formula & space group & system & functional & remark & result \\
\hline
ScCu4Au & F-43m & constrained to the ScNi4Au lattice & DFT-PBEsol & - & density of states within about 0.2 eV of the Fermi level 0.558 states/eV per atom \\
CdTi2Mo & P4/mmm & - & WC & - & density of states within about 0.2 eV of the Fermi level 0.915 states/eV per atom; mean Fermi velocity 3.063 10⁵ m/s \\
Ti4C2AsP & P-6m2 & constrained to the Ti4C2SbP lattice & DFT-r2SCAN & - & density of states within about 0.2 eV of the Fermi level 0.631 states/eV per atom \\
CoO & P4_2/mmc & - & DFT-PBEsol & - & density of states within about 0.2 eV of the Fermi level 1.085 states/eV per atom; mean Fermi velocity 1.658 10⁵ m/s; spin polarisation near the Fermi level -63.41 % \\
HfTiSi & P4/nmm & +1.6% axial strain in the [110] direction & WC & - & density of states within about 0.2 eV of the Fermi level 0.834 states/eV per atom \\
YIrZn & Cmcm & - & HISS & - & density of states within about 0.2 eV of the Fermi level 0.383 states/eV per atom \\
TaWMo4 & Cmmm & -3% isotropic strain within the (010) plane & AM05 & - & density of states within about 0.2 eV of the Fermi level 0.470 states/eV per atom; energy relative to the unstrained cell 51.47 meV/atom; mean in-plane stress, positive in tension -17.90 GPa \\
PtPdCuSn & I-4m2 & - & DFT (LDA) & - & density of states within about 0.2 eV of the Fermi level 0.306 states/eV per atom; mean Fermi velocity 8.465 10⁵ m/s \\
VS2 & P4_2/mnm & - & DFT-HSE06 & - & density of states within about 0.2 eV of the Fermi level 0.491 states/eV per atom \\
MoAs2 & C2/m & - & SCAN+rVV10 & - & density of states within about 0.2 eV of the Fermi level 0.319 states/eV per atom \\
NiAuSn2 & P-3m1 & - & r2SCAN+rVV10 & - & density of states within about 0.2 eV of the Fermi level 0.417 states/eV per atom; mean Fermi velocity 7.858 10⁵ m/s \\
PdAlTe4 & C2/m & (001)-plane biaxial strain: -2.4%, cell clamped out of plane & DFT-r2SCAN & - & density of states within about 0.2 eV of the Fermi level 0.398 states/eV per atom \\
NbIr3 & P6_3/mmc & constrained to the WIr3 lattice & DFT (LDA) & doubtful & density of states within about 0.2 eV of the Fermi level 0.351 states/eV per atom \\
Ta3Ir5 & Amm2 & P = 6 GPa & r2SCAN+SOC & - & density of states within about 0.2 eV of the Fermi level 0.494 states/eV per atom \\
CaLaNi2Si4 & Amm2 & +1% isotropic strain within the (100) plane & DFT-HSE06 & - & density of states within about 0.2 eV of the Fermi level 0.314 states/eV per atom; energy relative to the unstrained cell 2.305 meV/atom; mean in-plane stress, positive in tension 2.049 GPa \\
Rh2PtIn & P4/mmm & - & r2SCAN+SOC & - & density of states within about 0.2 eV of the Fermi level 0.741 states/eV per atom; mean Fermi velocity 4.146 10⁵ m/s \\
Rb2MoH4Br2 & I4/mmm & - & DFT-r2SCAN & - & density of states within about 0.2 eV of the Fermi level 0.607 states/eV per atom; spin polarisation near the Fermi level 99.78 % \\
TaRuNiZn & F-43m & - & DFT-PBEsol & - & density of states within about 0.2 eV of the Fermi level 0.734 states/eV per atom; mean Fermi velocity 3.415 10⁵ m/s; elastic constant C11 211.4 GPa; elastic constant C12 235.1 GPa; elastic constant C44 97.83 GPa \\
Ni7Al & I4/mmm & +0.75% isotropic strain within the (100) plane & DFT-HSE06 & - & density of states within about 0.2 eV of the Fermi level 0.283 states/eV per atom; spin polarisation near the Fermi level -10.64 %; largest spin moment on one atom 0.993 μB \\
Rh3Ir & Pm-3m & +3% uniaxial strain along [001], other dimensions held & DFT-PBEsol & - & density of states within about 0.2 eV of the Fermi level 1.308 states/eV per atom; mean Fermi velocity 4.938 10⁵ m/s; energy relative to the unstrained cell 18.63 meV/atom; uniaxial stress, positive in tension 14.03 GPa \\
LiScCuAl & F-43m & constrained to the LiScAuAl lattice & MS2 & - & density of states within about 0.2 eV of the Fermi level 0.192 states/eV per atom; mean Fermi velocity 3.359 10⁵ m/s \\
In2BBi3 & Cm & - & DFT-HSE06 & - & density of states within about 0.2 eV of the Fermi level 0.415 states/eV per atom \\
Hf2CAl & R3m & - & vdW-DF3-opt1 & - & density of states within about 0.2 eV of the Fermi level 0.300 states/eV per atom; mean Fermi velocity 5.210 10⁵ m/s \\
IrSnTe4 & C2/m & +1.5% axial strain in the [001] direction & DFT-PBEsol & - & density of states within about 0.2 eV of the Fermi level 0.407 states/eV per atom; energy relative to the unstrained cell 1.583 meV/atom; uniaxial stress, positive in tension 1.248 GPa \\
YMn2Cu & R3m & - & AM05 & - & density of states within about 0.2 eV of the Fermi level 0.514 states/eV per atom; mean Fermi velocity 1.809 10⁵ m/s \\
Cu2GaSi & P4/mmm & - & MS2 & - & density of states within about 0.2 eV of the Fermi level 0.338 states/eV per atom \\
CdZrNi2 & P4/mmm & - & TPSS & - & density of states within about 0.2 eV of the Fermi level 0.713 states/eV per atom; mean Fermi velocity 3.868 10⁵ m/s \\
Mo3TiC4 & Cmmm & constrained to the Nb3TiC4 lattice & DFT-r2SCAN & - & density of states within about 0.2 eV of the Fermi level 0.548 states/eV per atom \\
HfNi2Cu & I-4m2 & - & DFT-HSE06 & - & density of states within about 0.2 eV of the Fermi level 0.205 states/eV per atom; mean Fermi velocity 7.826 10⁵ m/s \\
CuPtSn8 & C222 & - & DFT-PBEsol & - & density of states within about 0.2 eV of the Fermi level 0.403 states/eV per atom \\
Sn2GeSi & Pmm2 & -0.75% isotropic strain within the (001) plane & DFT (LDA) & - & density of states within about 0.2 eV of the Fermi level 0.037 states/eV per atom; energy relative to the unstrained cell 0.983 meV/atom; mean in-plane stress, positive in tension -0.809 GPa \\
CdAg & R-3m & - & DFT-PBEsol & - & density of states within about 0.2 eV of the Fermi level 0.281 states/eV per atom; Drude plasma energy (mean over directions) 8.855 eV; Drude plasma energy (in the basal plane) 8.818 eV; Drude plasma energy (along c) 8.928 eV; resistivity times mean free path, ρλ (mean over directions) 9.091 10⁻¹⁶ Ω m²; resistivity times mean free path, ρλ (in the basal plane) 9.011 10⁻¹⁶ Ω m² \\